Simulation summary

| Crystal | Symmetry | System | Functional | Remark | Result |
|---|---|---|---|---|---|
| CaCuF₆ | R3̄ | biaxially strained by +1.6% in the (0001) plane, cell otherwise fixed | DFT (PBEsol) | - | spin polarization P close to the Fermi level 99.98 %; largest on-site spin moment 0.518 Bohr magnetons; strain energy Es 0.713 meV per atom; average in-plane stress (tensile positive) 0.473 GPa |
| Mn₄Pd₄BiSb₃ | P4̄3m | - | HSE06 hybrid DFT | - | spin polarization P close to the Fermi level 22.39 %; largest on-site spin moment 4.494 Bohr magnetons |
| Sc3Co2Ga | P4/mmm | - | r2SCAN meta-GGA | doubtful | spin polarization P close to the Fermi level 25.55 % |
| Ba₂IrNiO₆ | Fm3̄m | (001) plane strained biaxially by +3% | DFT (PBEsol) | - | spin polarization P close to the Fermi level 28.47 %; largest on-site spin moment 1.635 Bohr magnetons |